First-principles data

DFT-PBEsol gives In4Bi3SbS8 in R-3m (remark: doubtful: the cell and its end members may not have kept one structure) a mixing energy relative to InBiS2 and InSbS2 in the R-3m structure of -0.472 meV per atom.